{"formula": "otherwise unpassivated Ge(001)-(2×1)", "case": "reaction Al(CH3)2* → AlCH3* + CH3* (decomposition of an adsorbed fragment; the group's CH3 moves to a surface Ge atom that is three or more bonds from its site, and its Al atom bonds to a surface Ge atom that is bonded to its site) at neighbouring atoms of two dimers in one row (Ge-Al(CH3)2 and Ge-CH3), surface cell area 2.56 nm²", "xc": "r2SCAN+rVV10", "remark": "the surface rearranged as it relaxed", "zero-point vibrational energy correction to Ea, relative to an intermediate [eV]": -0.03}
{"formula": "individual tungsten adatom on a two-monolayer pseudomorphic copper film on Ru(0001)", "xc": "transition-state theory on RPBE", "remark": "not checked against measurements; the adatom is metastable, as it's lower once it enters or rearranges the surface; it's partly embedded in the top layer; functionals disagree on its spin; the added element's arrangement is assumed; the prefactor is assumed, and may be tenfold off", "atomic exchange rate per path, adatom with surface atom, at 25 °C [s⁻¹]": 5.9e+08, "atomic exchange rate per path, adatom with surface atom, at 100 °C [s⁻¹]": 4.7e+09, "atomic exchange rate per path, adatom with surface atom, at 250 °C [s⁻¹]": 5.6e+10, "atomic exchange rate per path, adatom with surface atom, at 400 °C [s⁻¹]": 2.3e+11}
{"formula": "reaction MoH2(EtCp)2* + O* → MoH2(cyclo[C(CHCH3)CHCHCHCH])(EtCp)* + OH* on Mo(110) precovered with 9.1 O per nm²", "case": "1.75 nm² surface supercell", "xc": "rev-vdW-DF2", "remark": "this method missed its lab check on clean surfaces' barriers; an adsorbate's ring lies on the surface, and has nearly left its metal; a lower minimum lies just before the saddle", "Ea relative to separately adsorbed reactants [eV]": 1.26}
{"formula": "amorphous InGaZnO4 (cooled at 270 K/ps)", "case": "O atom (bonded to 1 In, 1 Ga and 2 Zn; 3.17 Å from the defect) at interstitial H (charge -1; as a hydroxyl; nearest metals In at 2.4 Å, In at 2.6 Å, Zn at 2.6 Å, Zn at 2.8 Å and Ga at 2.9 Å)", "xc": "r2SCAN", "remark": "not checked against measurements; a learned potential made the glass; it may ionize in a larger cell; metals trap two of the electrons, and in HSE06 such forms are almost never as stable as charge +1; includes a lasting rearrangement of the glass; without the cell's charged background, about 0.2 eV higher per unit of positive charge; with the core hole its sign may differ", "O 1s binding energy shift without final-state effects, relative to the O average in the defect-free film [eV]": 0.25, "O 1s binding energy shift in the initial-state approximation, relative to the same atom without the defect [eV]": -0.11}
{"formula": "H/InN(000-1)", "case": "reaction GeH4(g) + H* → GeH3* + H2(g) (exchange with a surface group; the molecule's H atom bonds to the surface group's H atom, and the rest of the molecule stays on the surface) at a surface N atom, three-quarters of the surface atoms H-terminated, A = 1.30 nm² per cell", "xc": "rev-vdW-DF2//r2SCAN+rVV10", "remark": "not checked against measurements", "binding energy before reaction (negative if bound) [eV]": -0.26, "energy change on going from the separated reactants to the separated products [eV]": 0.16, "energy of reaction from isolated reactants to adsorbed products, before any product desorbs [eV]": 0.06, "energy required to desorb the gaseous product [eV]": 0.10}
{"formula": "MgO", "sg": "Fm-3m", "case": "B on Mg's site next to B on Mg's site, charge -1, C2v symmetry, atom: the other of the defect's two B, with 2 O, 1 B and 1 Mg as neighbours", "xc": "r2SCAN", "largest principal self-force constant with all other atoms frozen [eV/Å²]": 51.4, "second-largest eigenvalue of the single-atom Hessian (all other atoms frozen) [eV/Å²]": 22.9, "self-force constant along the softest principal axis with the rest of the lattice frozen [eV/Å²]": 10.6}
{"formula": "the aqueous cleavage of the Si-O bond of Si(OSiH3)F2-OSiH3 (a cluster model of SiO2) by F⁻", "case": "4 further explicit waters, etchant at 1 mol/L, an alternative to the lowest path found, associative path", "xc": "ωB97M-V/C-PCM//B3LYP-D4", "remark": "this method missed its lab check", "effective activation Gibbs energy at 25 °C (maximum rise above the lowest preceding minimum, reactants included) [kJ mol⁻¹]": 50.0}
{"formula": "Cu", "sg": "Fm-3m, no. 225", "case": "substitutional Ni-S pair (both on Cu sites), cell with 108 lattice sites, actual separation 2.21 Å, nominal site separation 2.53 Å, 4 mutual host neighbours", "xc": "PBEsol on rescaled r2SCAN geometries", "remark": "the same calculation in r2SCAN missed its lab check on indium's pairs in Cu and Ag", "Eb (positive if bound) [eV]": 0.121}
{"formula": "aqueous etch step in which the Si-O bond of the Ti-silicate cluster Si(OH)3-OTi(OH)3 is acid-hydrolyzed with H3O⁺", "case": "3 additional explicit water molecules, 1 M etchant, associative mechanism", "xc": "ωB97M-V/SMD//B3LYP-D4", "remark": "this method missed its lab check; the change with temperature is unreliable; the metal has fewer neighbors than in many solids, so may react far more easily than its film; the metal may hold too few waters; forms with a further bridge, which can be much lower, were left out", "effective activation Gibbs energy at 80 °C (maximum rise above the lowest preceding minimum, reactants included) [kJ mol⁻¹]": 58.6, "log₁₀(k_TST/s⁻¹) per bond (80 °C, [etchant] = 1 M)": 4.2, "effective activation Gibbs energy at 160 °C (maximum rise above the lowest preceding minimum, reactants included) [kJ mol⁻¹]": 78.5, "log₁₀(k_TST/s⁻¹) per bond (160 °C, [etchant] = 1 M)": 3.5}
{"formula": "diamond cubic Si", "sg": "Fd-3m", "case": "interstitial N next to interstitial O, net spin 1 μB at charge 0 and 0 μB at charge -1", "xc": "r2SCAN", "remark": "one charge is never the lowest (negative U); such barriers missed their lab check, and real ones can be far lower", "classical electron capture barrier at charge 0 from the configuration coordinate diagram [eV]": 0.04, "Marcus electron-capture barrier, q = 0 [eV]": 0.04, "Marcus-theory energy barrier to hole capture, initial charge -1 [eV]": 0.57}
{"formula": "TiN(001)/m-ZrO2(010)/TiN(001) stack with 5.5 extra O atoms per nm²", "case": "O atom (bonded to 2 Zr at 1.91 to 2.05 Å with an angle of 139°; 1.6 Å from the defect's centre; 2.6 Å into the monoclinic ZrO2(010) from the electrode's outer plane) at an O vacancy (4.2 Å into the monoclinic ZrO2(010) from the electrode's outer plane) in a stack", "xc": "r2SCAN ΔSCF", "remark": "atoms' shifts narrowly missed their lab check; one small model of the interface; the oxide's binding energies are probably too high", "O 1s BE (vs. EF, calibrated to one measured line) [eV]": 530.63}
{"formula": "amorphous Ga-Zn-O with Ga:Zn = 1:5", "case": "Zn atom (neighbours O at 1.93, 1.98, 2.01 and 2.09 Å; nearest metal Zn at 2.76 Å; 2.12 Å from the defect) at an O vacancy holding one H (charge 0; as H on metal; the missing O was bonded to 4 Zn; nearest metals Zn at 1.8 Å, Zn at 1.9 Å, Zn at 2.1 Å, Zn at 2.4 Å and Zn at 3.6 Å)", "xc": "r2SCAN", "remark": "a learned potential made the glass; this form is never the stable one in HSE06", "Ns↑ − Ns↓ in the atom's PAW sphere [electrons]": 0.003, "spin-up minus spin-down p occupancy of the atom's PAW sphere [electrons]": 0.003, "d component of the site-projected spin magnetisation (PAW sphere) [electrons]": 0.002}